adsorbate-free Rh (111) facet, C atom (in C8H10O2Ru; bonded to O and Ru, and to Rh of the surface; one of 2 alike) of the adsorbed product of the step Ru(dmbd)(CO)3 → Ru(dmbd)(CO)2* + CO* (dmbd = 2,3-dimethylbutadiene), 1.01 nm⁻² coverage
functional: r²SCAN ΔSCF on r²SCAN+rVV10 geometries
remark: its lab check passed, but had no case like this; the product may have lower forms
BE(C 1s) relative to the Fermi edge with single-line experimental calibration: 285.53 eV

BN [F-43m], interstitial B, in its lowest form at each charge
functional: DD-r²SCAN
remark: not checked against measurements
relaxation volume in charge state +3 with the Fermi level at the valence band maximum: 7.9 Å3
Ω_rel for q = +3 with E_F at the conduction-band minimum: 9.7 Å3
gradient of formation energy against tensile biaxial strain, (001) plane, charge +3, p-type limit (E_F at VBM): -317 meV/%
strain coefficient of the formation energy for uniaxial stress along [110], tension positive, charge state q = +3, E_F = VBM: -160 meV/%

BF/Ir(111) adsorption system
functional: rev-vdW-DF2
d_min(B–Ir), adsorbate B to surface Ir: 2.13 angstrom
d(B–F) in the adsorbate: 1.32 angstrom

reaction Mo(Cp)* → Mo* + (Cp)* on Si-terminated Mo3Si(110)
functional: RPBE//rev-vdW-DF2
remark: this method puts whole depositions too far uphill
ΔE_rxn (species adsorbed separately): 2.23 eV